Computed values

Formula & Symmetry & System & Method & Change in total supercell magnetisation on introducing a vacancy [μB] \\
\hline
rhombohedral Hf2Ti6WN9 & R3m & neutral missing nitrogen atom & r2SCAN & 0.00 \\
orthorhombic BeIn2O4 & Pnma & neutral missing oxygen atom & r2SCAN & 0.00 \\